Computed values

* 2×1-reconstructed Si(001) with unrebonded SB steps, otherwise H-terminated, reaction GaCl3(g) → GaCl2* + Cl* (dissociative adsorption) at two neighbouring atoms of a step's edge (bare Si and bare Si), 4.73 nm² surface cell: r²SCAN+rVV10 (remark: the saddle covers only a later part of the step) d(Ga–Si) at the TS (bond formed) 2.45 Å, d(Cl–Si) at the TS (bond formed) 2.14 Å, d(Ga–Cl) at the TS (bond cleaved) 2.85 Å, minimum possible magnitude of the imaginary frequency at the saddle point 27 1/cm